With r2SCAN+rVV10, we obtain for ZrO<sub>2</sub>, polar orthorhombic phase (Pca21) (coherent (nucleation-free) switching through Pbcm, oxygen shifting across the cation planes, (111) film, +2% biaxial strain) (remark: this method missed its lab check; real films switch at far lower fields) an E<sub>c</sub>,int from the path's maximum slope, forward direction of 14.5 MV/cm and a homogeneous-switching coercive field from the path's steepest slope, backward of 14.4 MV/cm.
With DFT (r2SCAN), we obtain for DB_Si (Si2O back-bond configuration) with added F near the SiO<sub>2</sub>/Si(001) interface (in the silicon, 1.3 Å away from interface 1) (remark: one site in one model; the site was built around H, so may be tight; a lower structure may be missing; not checked against measurements) a passivation reaction energy ΔE<sub>r</sub> (products minus reactants, F<sub>2</sub> molecules as the atom reservoir, E<sub>F</sub> at mid-gap of Si) of -5.48 eV and a reaction energy for passivation by HF with release of 1/2 H<sub>2</sub> (E<sub>F</sub> at Si mid-gap, negative = exothermic) of -2.66 eV.